rhombohedral NdCuO2 [#166]
functional: r²SCAN shifted to the HSE06 gap
remark: 4f levels left out
direct optical absorption onset E_onset at 1 μm⁻¹: 3.85 eV
theoretical absorption onset relative to the band gap: 0.07 eV
direct optical absorption onset E_onset at 10 μm⁻¹: 4.00 eV
absorption coefficient at 589 nm from direct transitions: 0.00 per μm
ideal solar conversion efficiency of a 0.5 micron thick PV cell without phonon-assisted absorption: 0.2 %

trigonal SrBi2O6 [#162]
functional: r²SCAN shifted to the HSE06 gap
direct optical absorption onset E_onset at 1 μm⁻¹: 3.02 eV
theoretical absorption onset relative to the band gap: 0.25 eV
direct optical absorption onset E_onset at 10 μm⁻¹: 3.60 eV
absorption coefficient at 589 nm from direct transitions: 0.00 per μm
ideal solar conversion efficiency of a 0.5 micron thick PV cell without phonon-assisted absorption: 4.2 %

SrCa2I6 [C2/m]
functional: r²SCAN+rVV10 shifted to the HSE06 gap
direct optical absorption onset E_onset at 1 μm⁻¹: 5.26 eV
theoretical absorption onset relative to the band gap: 0.75 eV
direct optical absorption onset E_onset at 10 μm⁻¹: 5.44 eV
absorption coefficient at 589 nm from direct transitions: 0.00 per μm
ideal solar conversion efficiency of a 0.5 micron thick PV cell without phonon-assisted absorption: 0.0 %

monoclinic SrAsO3 [#8]
functional: r²SCAN shifted to the HSE06 gap
direct optical absorption onset E_onset at 1 μm⁻¹: 4.97 eV
theoretical absorption onset relative to the band gap: 0.50 eV
direct optical absorption onset E_onset at 10 μm⁻¹: 5.10 eV
absorption coefficient at 589 nm from direct transitions: 0.00 per μm
ideal solar conversion efficiency of a 0.5 micron thick PV cell without phonon-assisted absorption: 0.0 %

monoclinic BaSr2WO6 [#14]
functional: r²SCAN shifted to the HSE06 gap
direct optical absorption onset E_onset at 1 μm⁻¹: 4.79 eV
theoretical absorption onset relative to the band gap: 0.43 eV
direct optical absorption onset E_onset at 10 μm⁻¹: 5.11 eV
absorption coefficient at 589 nm from direct transitions: 0.00 per μm
ideal solar conversion efficiency of a 0.5 micron thick PV cell without phonon-assisted absorption: 0.0 %

orthorhombic lithium sulfate [#63]
functional: r²SCAN shifted to the HSE06 gap
direct optical absorption onset E_onset at 1 μm⁻¹: 9.36 eV
theoretical absorption onset relative to the band gap: 1.05 eV
direct optical absorption onset E_onset at 10 μm⁻¹: 10.10 eV
absorption coefficient at 589 nm from direct transitions: 0.00 per μm
ideal solar conversion efficiency of a 0.5 micron thick PV cell without phonon-assisted absorption: 0.0 %

rhombohedral KPO2NH [#148]
functional: r²SCAN shifted to the HSE06 gap
direct optical absorption onset E_onset at 1 μm⁻¹: 8.07 eV
theoretical absorption onset relative to the band gap: 0.94 eV
direct optical absorption onset E_onset at 10 μm⁻¹: 8.70 eV
absorption coefficient at 589 nm from direct transitions: 0.00 per μm
ideal solar conversion efficiency of a 0.5 micron thick PV cell without phonon-assisted absorption: 0.0 %

rhombohedral Cs4La3BiS8 [#166]
functional: r²SCAN+rVV10 shifted to the HSE06 gap
direct optical absorption onset E_onset at 1 μm⁻¹: 3.63 eV
theoretical absorption onset relative to the band gap: 0.53 eV
direct optical absorption onset E_onset at 10 μm⁻¹: 3.85 eV
absorption coefficient at 589 nm from direct transitions: 0.00 per μm
ideal solar conversion efficiency of a 0.5 micron thick PV cell without phonon-assisted absorption: 0.8 %

LiBaPrO3 [P21/m]
functional: r²SCAN shifted to the HSE06 gap
remark: 4f levels left out
direct optical absorption onset E_onset at 1 μm⁻¹: 4.52 eV
theoretical absorption onset relative to the band gap: 0.46 eV
direct optical absorption onset E_onset at 10 μm⁻¹: 5.37 eV
absorption coefficient at 589 nm from direct transitions: 0.00 per μm
ideal solar conversion efficiency of a 0.5 micron thick PV cell without phonon-assisted absorption: 0.0 %

triclinic C10H10N4O [#2]
functional: r²SCAN+rVV10 shifted to the HSE06 gap
direct optical absorption onset E_onset at 1 μm⁻¹: 3.84 eV
theoretical absorption onset relative to the band gap: 0.00 eV
direct optical absorption onset E_onset at 10 μm⁻¹: 3.92 eV
absorption coefficient at 589 nm from direct transitions: 0.00 per μm
ideal solar conversion efficiency of a 0.5 micron thick PV cell without phonon-assisted absorption: 0.2 %

triclinic C17H18N2O2 [#2]
functional: r²SCAN+rVV10 shifted to the HSE06 gap
direct optical absorption onset E_onset at 1 μm⁻¹: 3.39 eV
theoretical absorption onset relative to the band gap: 0.00 eV
direct optical absorption onset E_onset at 10 μm⁻¹: 3.41 eV
absorption coefficient at 589 nm from direct transitions: 0.00 per μm
ideal solar conversion efficiency of a 0.5 micron thick PV cell without phonon-assisted absorption: 1.8 %

monoclinic Ba2LaFeO5 [#14]
functional: r²SCAN+U shifted to the HSE06 gap
direct optical absorption onset E_onset at 1 μm⁻¹: 4.58 eV
theoretical absorption onset relative to the band gap: 0.18 eV
direct optical absorption onset E_onset at 10 μm⁻¹: 5.05 eV
absorption coefficient at 589 nm from direct transitions: 0.00 per μm
ideal solar conversion efficiency of a 0.5 micron thick PV cell without phonon-assisted absorption: 0.0 %

tetragonal BaLu2PdO5 [#127]
functional: r²SCAN shifted to the HSE06 gap
direct optical absorption onset E_onset at 1 μm⁻¹: 3.92 eV
theoretical absorption onset relative to the band gap: 0.21 eV
direct optical absorption onset E_onset at 10 μm⁻¹: 4.23 eV
absorption coefficient at 589 nm from direct transitions: 0.00 per μm
ideal solar conversion efficiency of a 0.5 micron thick PV cell without phonon-assisted absorption: 0.1 %

trigonal CdTaSbO6 [#163]
functional: r²SCAN shifted to the HSE06 gap
direct optical absorption onset E_onset at 1 μm⁻¹: 4.84 eV
theoretical absorption onset relative to the band gap: 0.56 eV
direct optical absorption onset E_onset at 10 μm⁻¹: 5.41 eV
absorption coefficient at 589 nm from direct transitions: 0.00 per μm
ideal solar conversion efficiency of a 0.5 micron thick PV cell without phonon-assisted absorption: 0.0 %

trigonal NaBaTbBr6 [#163]
functional: r²SCAN+rVV10 shifted to the HSE06 gap
remark: 4f levels left out
direct optical absorption onset E_onset at 1 μm⁻¹: 5.74 eV
theoretical absorption onset relative to the band gap: 0.10 eV
direct optical absorption onset E_onset at 10 μm⁻¹: 5.83 eV
absorption coefficient at 589 nm from direct transitions: 0.00 per μm
ideal solar conversion efficiency of a 0.5 micron thick PV cell without phonon-assisted absorption: 0.0 %

triclinic Cs2Cu2P6O18·8H2O [#2]
functional: r²SCAN shifted to the HSE06 gap
direct optical absorption onset E_onset at 1 μm⁻¹: 6.23 eV
theoretical absorption onset relative to the band gap: 1.62 eV
direct optical absorption onset E_onset at 10 μm⁻¹: 9.95 eV
absorption coefficient at 589 nm from direct transitions: 0.00 per μm
ideal solar conversion efficiency of a 0.5 micron thick PV cell without phonon-assisted absorption: 0.0 %

monoclinic C4H12N2O6V2 [#14]
functional: r²SCAN+U+rVV10 shifted to the HSE06 gap
direct optical absorption onset E_onset at 1 μm⁻¹: 4.98 eV
theoretical absorption onset relative to the band gap: 0.06 eV
direct optical absorption onset E_onset at 10 μm⁻¹: 5.08 eV
absorption coefficient at 589 nm from direct transitions: 0.00 per μm
ideal solar conversion efficiency of a 0.5 micron thick PV cell without phonon-assisted absorption: 0.0 %

tetragonal Os(NH3)4(NO)Cl3 [#107]
functional: r²SCAN+rVV10 shifted to the HSE06 gap
direct optical absorption onset E_onset at 1 μm⁻¹: 4.37 eV
theoretical absorption onset relative to the band gap: 0.46 eV
direct optical absorption onset E_onset at 10 μm⁻¹: 4.50 eV
absorption coefficient at 589 nm from direct transitions: 0.00 per μm
ideal solar conversion efficiency of a 0.5 micron thick PV cell without phonon-assisted absorption: 0.0 %

orthorhombic indium titanate [#63]
functional: r²SCAN shifted to the HSE06 gap
direct optical absorption onset E_onset at 1 μm⁻¹: 4.58 eV
theoretical absorption onset relative to the band gap: 0.41 eV
direct optical absorption onset E_onset at 10 μm⁻¹: 4.80 eV
absorption coefficient at 589 nm from direct transitions: 0.00 per μm
ideal solar conversion efficiency of a 0.5 micron thick PV cell without phonon-assisted absorption: 0.0 %

triclinic Bi7Nb3O18 [#1]
functional: r²SCAN shifted to the HSE06 gap
direct optical absorption onset E_onset at 1 μm⁻¹: 3.61 eV
theoretical absorption onset relative to the band gap: 0.36 eV
direct optical absorption onset E_onset at 10 μm⁻¹: 4.14 eV
absorption coefficient at 589 nm from direct transitions: 0.00 per μm
ideal solar conversion efficiency of a 0.5 micron thick PV cell without phonon-assisted absorption: 0.9 %

trigonal strontium tetrafluoroborate [#164]
functional: r²SCAN+rVV10 shifted to the HSE06 gap
direct optical absorption onset E_onset at 1 μm⁻¹: 10.73 eV
theoretical absorption onset relative to the band gap: 0.52 eV
direct optical absorption onset E_onset at 10 μm⁻¹: 11.44 eV
absorption coefficient at 589 nm from direct transitions: 0.00 per μm
ideal solar conversion efficiency of a 0.5 micron thick PV cell without phonon-assisted absorption: 0.0 %

monoclinic C9H18S2Te [#4]
functional: r²SCAN+rVV10 shifted to the HSE06 gap
direct optical absorption onset E_onset at 1 μm⁻¹: 4.16 eV
theoretical absorption onset relative to the band gap: 0.02 eV
direct optical absorption onset E_onset at 10 μm⁻¹: 4.42 eV
absorption coefficient at 589 nm from direct transitions: 0.00 per μm
ideal solar conversion efficiency of a 0.5 micron thick PV cell without phonon-assisted absorption: 0.0 %

MgMnF4 [Cmmm]
functional: r²SCAN+U shifted to the HSE06 gap
direct optical absorption onset E_onset at 1 μm⁻¹: 6.53 eV
theoretical absorption onset relative to the band gap: 1.42 eV
direct optical absorption onset E_onset at 10 μm⁻¹: 9.17 eV
absorption coefficient at 589 nm from direct transitions: 0.00 per μm
ideal solar conversion efficiency of a 0.5 micron thick PV cell without phonon-assisted absorption: 0.0 %

tetragonal CsLiSe [#129]
functional: r²SCAN+rVV10 shifted to the HSE06 gap
direct optical absorption onset E_onset at 1 μm⁻¹: 3.31 eV
theoretical absorption onset relative to the band gap: 0.03 eV
direct optical absorption onset E_onset at 10 μm⁻¹: 4.25 eV
absorption coefficient at 589 nm from direct transitions: 0.00 per μm
ideal solar conversion efficiency of a 0.5 micron thick PV cell without phonon-assisted absorption: 1.8 %